Computed values

DFT-PBEsol gives orthorhombic LiMg14Zr (space group Amm2, orthorhombic) a lattice constant a of 10.07 Å, a lattice constant b of 6.415 Å, a lattice constant c of 10.97 Å, a density of 2.054 g/cm³ and a mean distance to the nearest neighbour of 3.083 Å.

DFT-PBE predicts that orthorhombic CoSi (space group Pmmn, orthorhombic) has a magnetic moment of 0.18 μB per atom.